PBE gives TiCrC (space group R3m) (on the lattice of TiMoC) a c-axis Drude plasma frequency of 3.040 eV, a product of resistivity and electron mean free path, averaged over directions of 12.30 10⁻¹⁶ Ω m², a basal-plane ρλ of 11.45 10⁻¹⁶ Ω m² and a c-axis resistivity scaling figure of merit (ρ_0λ) of 14.46 10⁻¹⁶ Ω m².
PBEsol predicts that trigonal TaNbC (space group P3m1, trigonal) (remark: doubtful) has a c-axis Drude plasma frequency of 3.186 eV.
PBE gives trigonal Al3N2As (space group P3m1, trigonal) (fixed Al3N2P cell) (remark: doubtful) a c-axis Drude plasma frequency of 3.139 eV and a c-axis resistivity scaling figure of merit (ρ_0λ) of 32.44 10⁻¹⁶ Ω m².
PBE gives tetragonal Co2Fe (space group I4/mmm, tetragonal) a c-axis Drude plasma frequency of 5.635 eV, a product of resistivity and electron mean free path, averaged over directions of 7.005 10⁻¹⁶ Ω m², a basal-plane ρλ of 5.895 10⁻¹⁶ Ω m² and a c-axis resistivity scaling figure of merit (ρ_0λ) of 11.23 10⁻¹⁶ Ω m².
PBE+D3(BJ) predicts that trigonal TaWSe3Te (space group P3m1, trigonal) (remark: doubtful) has a c-axis Drude plasma frequency of 0.296 eV and a c-axis resistivity scaling figure of merit (ρ_0λ) of 733.6 10⁻¹⁶ Ω m².
PBE gives hexagonal cobalt monoaluminide (space group P-6m2, hexagonal) a c-axis Drude plasma frequency of 8.254 eV, a product of resistivity and electron mean free path, averaged over directions of 7.938 10⁻¹⁶ Ω m², a basal-plane ρλ of 11.33 10⁻¹⁶ Ω m² and a c-axis resistivity scaling figure of merit (ρ_0λ) of 4.967 10⁻¹⁶ Ω m².
PBE gives trigonal RhCo2Ni (space group P3m1, trigonal) a c-axis Drude plasma frequency of 4.565 eV, a product of resistivity and electron mean free path, averaged over directions of 6.959 10⁻¹⁶ Ω m², a basal-plane ρλ of 6.062 10⁻¹⁶ Ω m² and a c-axis resistivity scaling figure of merit (ρ_0λ) of 9.889 10⁻¹⁶ Ω m².
PBE predicts that D022 VPt3 (space group I4/mmm, tetragonal) (remark: not the ground state) has a c-axis Drude plasma frequency of 4.485 eV, a product of resistivity and electron mean free path, averaged over directions of 9.614 10⁻¹⁶ Ω m², a basal-plane ρλ of 9.367 10⁻¹⁶ Ω m² and a c-axis resistivity scaling figure of merit (ρ_0λ) of 10.15 10⁻¹⁶ Ω m².
PBEsol gives tetragonal CoPdNi2 (space group I-4m2, tetragonal) a c-axis Drude plasma frequency of 5.771 eV, a product of resistivity and electron mean free path, averaged over directions of 6.123 10⁻¹⁶ Ω m², a basal-plane ρλ of 5.701 10⁻¹⁶ Ω m² and a c-axis resistivity scaling figure of merit (ρ_0λ) of 7.189 10⁻¹⁶ Ω m².
PBE predicts that hexagonal CoRu2Ni (space group P-6m2, hexagonal) (fixed MoRu2Ni cell) has a c-axis Drude plasma frequency of 3.749 eV, a product of resistivity and electron mean free path, averaged over directions of 6.950 10⁻¹⁶ Ω m², a basal-plane ρλ of 5.694 10⁻¹⁶ Ω m² and a c-axis resistivity scaling figure of merit (ρ_0λ) of 12.43 10⁻¹⁶ Ω m².
PBEsol predicts that trigonal CoRu2 (space group P-3m1, trigonal) has a c-axis Drude plasma frequency of 6.898 eV, a product of resistivity and electron mean free path, averaged over directions of 4.216 10⁻¹⁶ Ω m², a basal-plane ρλ of 3.892 10⁻¹⁶ Ω m² and a c-axis resistivity scaling figure of merit (ρ_0λ) of 5.056 10⁻¹⁶ Ω m².
PBE gives tetragonal FeCo2Ni (space group P4/mmm, tetragonal) a c-axis Drude plasma frequency of 6.428 eV, a product of resistivity and electron mean free path, averaged over directions of 6.772 10⁻¹⁶ Ω m², a basal-plane ρλ of 7.154 10⁻¹⁶ Ω m² and a c-axis resistivity scaling figure of merit (ρ_0λ) of 6.119 10⁻¹⁶ Ω m².
PBE gives hexagonal AlCu (space group P6_3/mmc, hexagonal) (fixed SnCu cell) (remark: doubtful) a c-axis Drude plasma frequency of 8.050 eV.
PBEsol predicts that TiCoPtAl (space group P4mm) (on the lattice of TiRuPtAl) (remark: doubtful) has a c-axis Drude plasma frequency of 2.817 eV and a c-axis resistivity scaling figure of merit (ρ_0λ) of 19.22 10⁻¹⁶ Ω m².
PBEsol predicts that trigonal AgCuAl2 (space group P3m1, trigonal) (remark: doubtful) has a c-axis Drude plasma frequency of 6.590 eV.
PBE+D3(BJ) predicts that rhombohedral vanadium(IV) sulfide (space group R3m, rhombohedral) has a c-axis Drude plasma frequency of 1.598 eV, a product of resistivity and electron mean free path, averaged over directions of 24.76 10⁻¹⁶ Ω m², a basal-plane ρλ of 18.00 10⁻¹⁶ Ω m² and a c-axis resistivity scaling figure of merit (ρ_0λ) of 99.74 10⁻¹⁶ Ω m².
PBE predicts that hexagonal FeCo3 (space group P-6m2, hexagonal) has a c-axis Drude plasma frequency of 4.930 eV, a product of resistivity and electron mean free path, averaged over directions of 7.713 10⁻¹⁶ Ω m², a basal-plane ρλ of 7.154 10⁻¹⁶ Ω m² and a c-axis resistivity scaling figure of merit (ρ_0λ) of 9.143 10⁻¹⁶ Ω m².
PBEsol gives hexagonal Ni3Cu (space group P-6m2, hexagonal) a c-axis Drude plasma frequency of 5.007 eV, a product of resistivity and electron mean free path, averaged over directions of 6.378 10⁻¹⁶ Ω m², a basal-plane ρλ of 5.748 10⁻¹⁶ Ω m² and a c-axis resistivity scaling figure of merit (ρ_0λ) of 8.171 10⁻¹⁶ Ω m².
PBEsol gives tetragonal RuCoRh (space group I4mm, tetragonal) a c-axis Drude plasma frequency of 5.806 eV, a product of resistivity and electron mean free path, averaged over directions of 4.830 10⁻¹⁶ Ω m², a basal-plane ρλ of 4.176 10⁻¹⁶ Ω m² and a c-axis resistivity scaling figure of merit (ρ_0λ) of 7.032 10⁻¹⁶ Ω m².
PBEsol gives trigonal RuCo2 (space group P-3m1, trigonal) (remark: not the ground state) a c-axis Drude plasma frequency of 6.618 eV, a product of resistivity and electron mean free path, averaged over directions of 4.277 10⁻¹⁶ Ω m², a basal-plane ρλ of 3.966 10⁻¹⁶ Ω m² and a c-axis resistivity scaling figure of merit (ρ_0λ) of 5.074 10⁻¹⁶ Ω m².
PBEsol gives FeCoMn (space group P3m1) (remark: doubtful) a c-axis Drude plasma frequency of 4.659 eV, a product of resistivity and electron mean free path, averaged over directions of 4.624 10⁻¹⁶ Ω m², a basal-plane ρλ of 3.815 10⁻¹⁶ Ω m² and a c-axis resistivity scaling figure of merit (ρ_0λ) of 8.025 10⁻¹⁶ Ω m².
PBEsol predicts that trigonal CNb2 (space group P-3m1, trigonal) (remark: doubtful) has a c-axis Drude plasma frequency of 3.208 eV.
PBEsol predicts that trigonal MoRhCo2 (space group P3m1, trigonal) has a c-axis Drude plasma frequency of 4.726 eV, a product of resistivity and electron mean free path, averaged over directions of 6.179 10⁻¹⁶ Ω m², a basal-plane ρλ of 5.435 10⁻¹⁶ Ω m² and a c-axis resistivity scaling figure of merit (ρ_0λ) of 8.506 10⁻¹⁶ Ω m².
PBEsol gives tetragonal PdCo2Ni (space group P4/mmm, tetragonal) a c-axis Drude plasma frequency of 6.252 eV, a product of resistivity and electron mean free path, averaged over directions of 5.864 10⁻¹⁶ Ω m², a basal-plane ρλ of 5.662 10⁻¹⁶ Ω m² and a c-axis resistivity scaling figure of merit (ρ_0λ) of 6.314 10⁻¹⁶ Ω m².